Computed values

* NaYTl2Cl6 (R-3), (11-20) surface, 15.0 Å film: HSE06 surface energy per unit area 0.23 J/m2
* NiPt2Ta(100) slab (Pmmn), film 8.8 angstroms in thickness: BLYP (remark: doubtful: it includes the strain energy of another functional's geometry) surface energy per unit area 1.52 J/m2
* Al2Ga3Y(10-10) slab (P-3m1), film 3.9 angstroms in thickness: PBEsol surface energy per unit area 1.20 J/m2
* Al2MoW(110) slab (P4mm), film 4.6 angstroms in thickness: r²SCAN+rVV10 (remark: doubtful: it includes the strain energy of another functional's geometry) surface energy per unit area 2.11 J/m2
* Au6SrGe(11-20) slab (R-3m), film 10.3 angstroms in thickness: PET-MAD-S 1.6 (machine-learned potential) surface energy per unit area 0.77 J/m2
* InCuPd2(100) slab (I4/mmm), film 10.1 angstroms in thickness: HSE06 (remark: doubtful: it includes the strain energy of another functional's geometry) surface energy per unit area 1.33 J/m2
* La2CoPtO6 (P21/c), (010) surface, 5.8 Å film: optB88-vdW (remark: doubtful: it includes the strain energy of another functional's geometry) surface energy per unit area 1.18 J/m2
* Y2Sb (P4/nmm), (101) surface, 11.7 Å film: GAM (remark: doubtful: it includes the strain energy of another functional's geometry) surface energy per unit area 1.28 J/m2
* IrZrP(10-10) slab (P-62m), film 11.0 angstroms in thickness: PET-MAD-S 1.6 (machine-learned potential) surface energy per unit area 2.30 J/m2
* Ba2SrS3 (P-3m1), (10-10) surface, 7.6 Å film: r2SCAN surface energy per unit area 0.93 J/m2
* Zn3Hg2Se5(100) slab (Imm2), film 6.2 angstroms in thickness: PBEsol surface energy per unit area 0.34 J/m2
* AgCu4 (P4/mmm), (110) surface, 7.6 Å film: EAM (force field) surface energy per unit area 1.18 J/m2
* Sn2Zn2LaMg2(11-20) slab (R-3m), film 7.0 angstroms in thickness: MACE-MPA-0 (machine-learned potential) surface energy per unit area 0.55 J/m2
* ScYAsTe(11-20) slab (R3m), film 10.0 angstroms in thickness: HSEsol (remark: doubtful: it includes the strain energy of another functional's geometry) surface energy per unit area 1.11 J/m2
* Pd2Cu2InSn (I4mm), (100) surface, 3.8 Å film: vdW-DF2 (remark: doubtful: it includes the strain energy of another functional's geometry) surface energy per unit area 0.69 J/m2
* SnRuMg2(0001) slab (P6_3/mmc), film 8.6 angstroms in thickness: r²SCAN+SOC (remark: doubtful: it includes the strain energy of another functional's geometry) surface energy per unit area 0.92 J/m2
* Ru5Nb2Ta(100) slab (Pbam), film 13.5 angstroms in thickness: r²SCAN+SOC (remark: doubtful: it includes the strain energy of another functional's geometry) surface energy per unit area 2.99 J/m2
* ZrCu2S3(001) slab (C2/m), film 19.2 angstroms in thickness: PET-MAD-S 1.6 (machine-learned potential) surface energy per unit area 0.45 J/m2
* Mo3V2Ta3(010) slab (Immm), film 6.7 angstroms in thickness: SevenNet-0 (machine-learned potential) surface energy per unit area 2.66 J/m2
* Hf2Y2N3(010) slab (C2/m), film 6.7 angstroms in thickness: HISS (remark: doubtful: it includes the strain energy of another functional's geometry) surface energy per unit area 2.00 J/m2
* TaSr2O4(100) slab (I4/mmm), film 6.0 angstroms in thickness: MACE-MPA-0 (machine-learned potential) surface energy per unit area 0.74 J/m2
* AlCu2Co(010) slab (C2/m), film 8.1 angstroms in thickness: BEEF-vdW (remark: doubtful: it includes the strain energy of another functional's geometry) surface energy per unit area 1.88 J/m2
* Sc2FeAg (P4/mmm), (110) surface, 6.6 Å film: HISS+SOC (remark: doubtful: it includes the strain energy of another functional's geometry) surface energy per unit area 1.84 J/m2
* Ni5V(100) slab (Cmmm), film 3.5 angstroms in thickness: PET-OMat-S (machine-learned potential) surface energy per unit area 2.49 J/m2